Computed values

We ran TPSS on SrYNO (P4/mmm) and found that its formation energy is -2.16 eV/atom. We ran rVV10 on CuAlSe2 (P42/m) and found that its formation energy is -0.49 eV/atom. We ran GGA-PBEsol on Cu3Rh2Pt (No. 156) and found that its formation energy is 0.04 eV/atom. We ran SG4 on Rb2Zn2H4ClF (No. 139) and found that its formation energy is -0.53 eV/atom. We ran DFT-LDA on MgBi2S6 (C2/m) (remark: doubtful: it includes the strain energy of another functional's geometry) and found that its formation energy is -0.49 eV/atom. When CsRbMg2As2 (No. 99) is calculated with PBEsol+D3(BJ) (remark: doubtful: it includes the strain energy of another functional's geometry), the formation energy is -0.69 eV/atom. When BaAgBi (No. 194) is calculated with SCAN (remark: doubtful: it includes the strain energy of another functional's geometry), the formation energy is -0.80 eV/atom. We ran HSE06 hybrid DFT on K2MgZnAu2Se4 (No. 21) and found that its formation energy is -0.93 eV/atom. We ran GGA-PBEsol on Ga4AlN5 (No. 119) and found that its formation energy is -0.75 eV/atom. When Zn8SeTe7 (No. 111) is calculated with r2SCAN meta-GGA, the formation energy is -0.59 eV/atom. We ran PET-OMat-S (machine-learned potential) on Cu2RhAl3 (No. 65) and found that its formation energy is -0.51 eV/atom. When Ru3As7P5 (P1) is calculated with r2SCAN meta-GGA, the formation energy is -0.33 eV/atom. We ran rev-vdW-DF2 on K2NaInBr4 (No. 10) (remark: doubtful: it includes the strain energy of another functional's geometry) and found that its formation energy is -1.70 eV/atom. We ran MACE-MPA-0 (machine-learned potential) on Ag4Ge2Te5S (Cm) and found that its formation energy is -0.12 eV/atom. When K2TeCl4 (I4/mmm) is calculated with HSE06 hybrid DFT, the formation energy is -1.40 eV/atom. We ran PET-OMAD-S (machine-learned potential) on CaIrRuSi2 (No. 119) and found that its formation energy is -0.87 eV/atom. We ran rVV10 on W2ReS5Te (No. 8) and found that its formation energy is -0.55 eV/atom. When In4AlP4Bi (Imm2) is calculated with DFT-LDA, the formation energy is -0.19 eV/atom. We ran PET-OMat-S (machine-learned potential) on Nb6CN5 (P-6m2) and found that its formation energy is -1.01 eV/atom. We ran r2SCAN meta-GGA on strontium zinc oxide (No. 123) and found that its formation energy is -2.16 eV/atom. When TiHf2CN2 (No. 107) is calculated with GGA-PBEsol, the formation energy is -1.59 eV/atom. We ran BEEF-vdW on Sr2MgIn3 (Cm) (remark: doubtful: it includes the strain energy of another functional's geometry) and found that its formation energy is -0.37 eV/atom. We ran MACE-MPA-0 (machine-learned potential) on Ba2YPdO6 (No. 225) and found that its formation energy is -2.29 eV/atom. When Pt2Ag3Au3 (No. 69) is calculated with LAK (remark: doubtful: it includes the strain energy of another functional's geometry), the formation energy is 0.00 eV/atom.